(100)-oriented HfF4 surface, reaction Hf(CF3COO)4* → Hf vacancy + Hf(CF3COO)4(g) at a top Hf atom (originally bonded to 6 F), 1.52 nm² cell; HSE06-D3(BJ)//r²SCAN+rVV10 (remark: not checked against measurements; a state may be metastable); etch product desorption energy: 3.88 eV
6-coordinate surface site on α-AlF3(01-12), reaction Al(C2H5)2* + F* → Al vacancy + AlF(C2H5)2(g) at a top Al atom (originally bonded to 6 F), 1.92 nm² cell; ωB97M-V//r²SCAN+rVV10 (remark: not checked against measurements; a state may be metastable); etch product desorption energy: 3.92 eV
fluorinated (-111)-oriented slab of monoclinic ZrO2 with 18.0 × 10¹⁴ fluorine atoms per cm², reaction Zr(CH3CN)* + 4 F* → Zr vacancy + ZrF4(CH3CN)(g) at a top Zr atom (originally bonded to 6 F; already out on the surface, 6.4 Å from its lattice site), in a rebuilt form of the surface, 1.33 nm² cell; HSE06-D3(BJ)//r²SCAN+rVV10 (remark: not checked against measurements; includes a rearrangement of the surface; the surface has many rebuilt forms, and lower ones may exist; the surface is metastable, as it has a lower form); etch product desorption energy: 3.13 eV